At the r2SCAN level, rock-salt CdS in Fm-3m ((110)-plane biaxial strain: +1%) shows an E(ε) − E(0) of 1.756 meV/atom and an average in-plane stress (tensile positive) of 1.379 GPa.
According to rMS-RPBEl, strontium magnesium tin nitride (SrMg3SnN4) in Cm ((001)-plane biaxial strain: +2.25%) has a V/N of 14.9 Å³ per atom.
According to LDA, RbCN in Pmmn has a B0 of 20 GPa.
According to PET-OMat-S (machine-learned potential), B2 ZrRu in Pm-3m has a highest Gamma-point phonon wavenumber of the calculated cell of 218.4 cm⁻¹.
At the HSE06 level, Ga4Ba2Te3Se5 in Pm shows a density of 4.934 g/cm3, an average distance from each atom to its closest neighbor of 2.607 Å, a lattice parameter a of 6.497 Å, a lattice constant b of 11.73 Å, a unit-cell parameter c of 6.579 Å and an interaxial angle β in the conventional cell of 116.7 deg.
According to r2SCAN, Pt2CuIn intermetallic in P4/mmm (remark: without LO-TO splitting) has a maximum zone-center phonon frequency (no LO-TO splitting) of 192 cm⁻¹.
According to r2SCAN, CdPtNiPb intermetallic in F-43m has a lowest zone-center optical phonon frequency (negative if imaginary) of 60.91 cm⁻¹.
At the PET-OMat-S (machine-learned potential) level, RuPt2Zn intermetallic in I-4m2 shows a VRH shear modulus G of 83.38 GPa, a polycrystalline Young's modulus (Hill) of 221.9 GPa, a second-order elastic constant C11 of 290.1 GPa, a second-order elastic constant C12 of 182.3 GPa, a second-order elastic constant C13 of 179.2 GPa and a second-order elastic constant C33 of 303.1 GPa.
According to r2SCAN, yttrium scandium oxide (YSc3O8) in Cm ((010)-plane biaxial strain: -0.8%) has a theoretical band-gap energy of 4.03 eV.
At the LDA level, MgZnSe2 in I-42d shows an average electron effective mass of 0.14 m₀.
According to PET-OMAD-S (machine-learned potential), WC-type MoC ((0001)-plane biaxial strain: +2%) has a V/N of 10.5 Å³ per atom.
At the PET-OMat-S (machine-learned potential) level, zirconium niobium vanadium nitride (ZrNb4VN6) in R3 shows a B0 of 297 GPa.